* adsorbate-free Ir(111), band of the Si-Cl stretch of Cl bonded to Ir and Si (mixed with the bend of IrH bonded to 9 Ir and Si; symmetric Ir-Si stretch of SiH bonded to Cl and two Ir; the lower in wavenumber of 2 such; one mode per cell) at the reacting site before the step SiH2Cl* → SiH2* + Cl* (earlier: SiH2Cl2 dissociates at its bond to Cl), 1.0 nm² cell: r²SCAN+rVV10 (remark: not checked against measurements; one H had left the Si atom beforehand, which the equation doesn't show) IR intensity per cell with the field normal to the surface 0.1 km/mol
* wurtzite GaN in P63mc, hexagonal, pair made of a Li substitutional on Ga and an O substitutional on N, net spin 1 μB at charge 0 and 0 μB at charge -1: HSE06 + one-dimensional multiphonon theory (remark: from an extrapolated curve; near or past the s-wave limit, so it only shows fast capture; such values missed their lab check badly, and real capture can be far faster) direct non-radiative multiphonon capture cross-section for holes at 300 K, defect initially in charge state -1 3.6e-14 cm², direct non-radiative multiphonon capture cross-section for holes at 150 K, defect initially in charge state -1 7.3e-14 cm², direct non-radiative multiphonon capture cross-section for holes at 450 K, defect initially in charge state -1 2.3e-14 cm², direct multiphonon hole capture coefficient at 300 K for the defect in charge state -1 3.6e-07 cm³/s, local Arrhenius activation energy of the cross-section for capturing a hole at charge -1, near 300 K -0.03 eV
* amorphous 3:2:1 indium-gallium-zinc oxide, In atom (bonded to 6 O; 2.25 Å from the defect) at an O vacancy (charge +2; the missing O was bonded to 2 In, 1 Ga and 1 Zn; nearest metals In at 2.3 Å, In at 2.3 Å, Ga at 2.3 Å, Zn at 2.4 Å and Ga at 3.6 Å): r2SCAN (remark: not checked against measurements; a learned potential made the glass; includes a lasting rearrangement of the glass; without the cell's charged background, about 0.2 eV higher per unit of positive charge; with the core hole its sign may differ) initial-state In 1s core-level binding energy shift relative to the In average in the defect-free film 0.23 eV, initial-state contribution to the In 1s binding energy shift, referenced to the same atom with no defect present 0.07 eV
* Mo3Si in Pm-3n, Cr3Si-type structure, in shear on (001) along [110], other stresses relaxed: r2SCAN relative change in shear-plane spacing at 1.4% shear strain 0.0 %, relative change in shear-plane spacing at 3.5% shear strain 0.0 %, relative change in shear-plane spacing at 7% shear strain 0.2 %, relative change in shear-plane spacing at 10.5% shear strain 0.4 %, relative change in shear-plane spacing at 14% shear strain 0.8 %, relative change in shear-plane spacing at 17.5% shear strain 1.2 %
* gaseous PtF(acac), name: (acetylacetonato)fluoroplatinum: ωB97X-D3(BJ) ZPVE 3.166 eV
* B diffusion along the Σ3 (110) twist grain boundary in bcc W: r2SCAN (remark: this method missed its lab check) segregation energy, E_seg, with respect to the most stable bulk site in W (negative for attraction) -1.65 eV
* reduced-density amorphous InGaZnO4 (ρ = 5.24 g cm⁻³), O atom (bonded to 2 Ga and 1 Zn; 3.45 Å from the defect) at interstitial H (charge +1; as a hydroxyl; nearest metals Zn at 2.5 Å, In at 2.7 Å, Zn at 3.0 Å, Zn at 3.1 Å and Ga at 3.4 Å): LAK on r²SCAN geometries (remark: such values missed their lab check; a learned potential made the glass; includes a lasting rearrangement of the glass; the sign means little, as η is near 1) ¹⁷O NMR quadrupolar coupling parameter C_Q -4.62 MHz
* amorphous Ga2O3, O atom (bonded to 3 Ga; 3.85 Å from the defect) at an O vacancy holding two H (charge 0; as two H on metals; the missing O was bonded to 3 Ga; nearest metals Ga at 1.8 Å, Ga at 1.9 Å, Ga at 2.0 Å, Ga at 2.8 Å and Ga at 3.2 Å): LAK on r²SCAN geometries (remark: such values missed their lab check; a learned potential made the glass) ¹⁷O NMR quadrupolar coupling parameter C_Q 4.36 MHz